Calculations on a gain peak (mostly the O-H stretch of hydrogen-bonded OH bonded to Ga and In) in the infrared difference spectrum (after less before, reacting groups only, field normal to the surface, 20 cm-1 line width) of the step O-MoO2Cl* + H2O → O-MoO2(OH)* + HCl (earlier: MoO2Cl2 binds at O-H and loses Cl as HCl) on a-InGaZnO4 with 6.9 surface OH sites per nm² (1.2 nm² supercell) with r2SCAN+rVV10 (remark: not checked against measurements; one small patch, and a learned potential made the glass; the product may have lower forms) yield an IR intensity gain per cell, expressed as a single line of equal peak height of 35 km/mol.